Compound & Space group & System & Functional & Remark & Energy of substitution [eV] \\
\hline
P3 Pd1 & Im-3, No. 204 & B substitutional on P (B_P), 1 of 24 replaced & SevenNet-0 (machine-learned potential) & - & 0.9 \\
chalcopyrite ZnSnP2 & I-42d & B substituting for Sn, 1 in 10 & r2SCAN meta-GGA & - & 1.3 \\
Ag5 Pd7 & Pmm2, No. 25 & Pt substitutional on Pd (Pt_Pd) (site 1 of 5), 1 of 21 replaced & r2SCAN meta-GGA & - & 0.1 \\
S2 Ti1 & I41/amd, No. 141 & Al substitutional on Ti (Al_Ti), 1 of 8 replaced & DFT-LDA & - & 2.2 \\
O8 Si2 Ti1 Zr1 & Cm, No. 8 & Nb substitutional on Ti (Nb_Ti), 1 of 4 replaced & HSE06 hybrid DFT & doubtful: it includes the strain energy of another functional's geometry & 2.2 \\
Ag3 Ga1 Mg4 & P4/mmm, No. 123 & Sn substitutional on Mg (Sn_Mg) (8-fold site), 1 of 16 replaced & PET-OMAD-S (machine-learned potential) & - & 0.4 \\
Ga3 In1 Sb4 & Pm, No. 6 & Ge substitutional on Ga (Ge_Ga) (site 2 of 3), 1 of 12 replaced & DFT-LDA & doubtful: it includes the strain energy of another functional's geometry & 0.9 \\
stannite Cu2HgSnS4 & - & Ge substitutional on Cu (Ge_Cu), 1 of 8 replaced & DFT-LDA & doubtful: it includes the strain energy of another functional's geometry & 2.0 \\
CuAl2-type Ta2Ni & I4/mcm & Li substituting for Ni, 1 in 8 & HSE06 hybrid DFT & doubtful: it includes the strain energy of another functional's geometry & 2.6 \\
Ti5Ge3 & P63/mcm & Au substituting for Ge, 1 in 12 & GGA-PBEsol & - & 1.4 \\
wurtzite MgTe & P63mc & Sr substituting for Mg, 1 in 24 & r2SCAN meta-GGA & - & -1.0 \\
Hf2 Se10 Zr3 & P-1, No. 2 & S substitutional on Se (S_Se) (site 3 of 5), 1 of 20 replaced & HSE06+D3(BJ) & doubtful: it includes the strain energy of another functional's geometry & -0.5 \\
O2 Pd1 Rb2 & Immm, No. 71 & F substitutional on O (F_O), 1 of 14 replaced & SevenNet-0+D3(BJ) (machine-learned potential) & - & -1.3 \\
Rh3 V1 & Pm-3m, No. 221 & Nb substitutional on vanadium (Nb_V), 1 of 8 replaced & MACE-MPA-0 (machine-learned potential) & - & -0.5 \\
Hf2 Nb1 S8 Zr1 & P-3m1, No. 164 & Sb substitutional on S (Sb_S) (site 1 of 4), 1 of 24 replaced & HSE06+D3(BJ) & - & 3.5 \\
MgCdHg2Se4 & I-42m & Ga substituting for Cd, 1 in 4 & GGA-PBEsol & - & 0.5 \\